Computed values

one Ir atom on defect-free freestanding single-layer 1H-WS2 | rev-vdW-DF2 on r2SCAN+rVV10 geometries (remark: the same calculation in r2SCAN+rVV10 missed its lab check) | E_sheet + E_free atom − E_sheet+atom at the most stable site: 3.08 eV | energy at the penetration transition state, referenced to the free atom: 0.69 eV